DFT results

[r2SCAN+rVV10] TiCrNaO4 (space group P2_1/m, monoclinic): net spin moment = 0.0 μB/atom
[r2SCAN+U] CrAlO3 (space group R32, rhombohedral): net spin moment = 0.0 μB/atom
[r2SCAN+rVV10] AlLiRb2F6 (space group Fm-3m, cubic): net spin moment = 0.0 μB/atom
[DFT-PBE] LiBaPO4 (space group P63): net spin moment = 0.0 μB/atom
[PBE+U] VNiO4 (space group Cmcm, orthorhombic): net spin moment = 0.2 μB/atom
[DFT (r2SCAN)] ZrCuTlS3 (space group Cmcm, orthorhombic): net spin moment = 0.0 μB/atom
[DFT (r2SCAN)] MgGeF6 (space group R-3, rhombohedral): net spin moment = 0.0 μB/atom
[r2SCAN+rVV10] Tc2OBr4Cl2 (space group C2/m, monoclinic): net spin moment = 0.0 μB/atom
[hybrid DFT (HSE06)] MgLi4Se3 (space group Imm2, orthorhombic): net spin moment = 0.0 μB/atom
[HSEsol] Be7Se4S3 (space group C2, monoclinic): net spin moment = 0.0 μB/atom
[DFT (r2SCAN)] Lu3BO6 (space group Cmc21): net spin moment = 0.0 μB/atom
[DFT (r2SCAN)] SrC6 (space group P63/mmc): net spin moment = 0.0 μB/atom
[DFT (r2SCAN)] UN2 (space group Pnma): net spin moment = 0.0 μB/atom
[DFT (r2SCAN)] NiCo2ZrB2 (space group Cmmm, orthorhombic) (remark: the magnetic order is undecided): net spin moment = 0.1 μB/atom
[r2SCAN+U] CaNi(SeO3)2 (space group C2/c): net spin moment = 0.0 μB/atom
[r2SCAN+U] Al3VO6 (space group C2): net spin moment = 0.0 μB/atom
[DFT (r2SCAN)] BaY2H7 (space group I4/mmm): net spin moment = 0.0 μB/atom
[DFT (r2SCAN)] PaOs2Si2 (space group I4/mmm): net spin moment = 0.0 μB/atom
[r2SCAN+rVV10] Ta4ScC3F (space group P-3m1, trigonal): net spin moment = 0.0 μB/atom
[DFT (r2SCAN)] AuAgGd (space group Imm2, orthorhombic): net spin moment = 2.5 μB/atom
[DFT (r2SCAN)] AlPO4 (space group P3_1, trigonal): net spin moment = 0.0 μB/atom
[DFT (r2SCAN)] ScFe4LiO8 (space group R3m, rhombohedral): net spin moment = 0.7 μB/atom
[DFT (r2SCAN)] YPd2Ga3 (space group P6/mmm): net spin moment = 0.0 μB/atom
[DFT (r2SCAN)] Cu4Ni6Mn5Sb5 (space group I-4, tetragonal): net spin moment = 1.1 μB/atom
[r2SCAN+rVV10] CaEu2H6 (space group P-62m): net spin moment = 1.6 μB/atom
[DFT-PBE] TaHfFeO6 (space group P4_2nm, tetragonal): net spin moment = 0.0 μB/atom
[r2SCAN+U] Mn3Y2O6 (space group P-1, triclinic): net spin moment = 0.0 μB/atom
[r2SCAN+U+rVV10] CoNbBr6 (space group C2) (remark: the magnetic order is undecided): net spin moment = 0.2 μB/atom
[r2SCAN+D4] β-LiAsSe2: net spin moment = 0.0 μB/atom
[r2SCAN+rVV10] WNa3Br6 (space group R-3, rhombohedral): net spin moment = 0.0 μB/atom
[DFT (r2SCAN)] W2Co3Si (space group P63/mmc) (remark: the magnetic order is undecided): net spin moment = 0.1 μB/atom
[DFT (r2SCAN)] Li4InF7 (space group F-43m): net spin moment = 0.0 μB/atom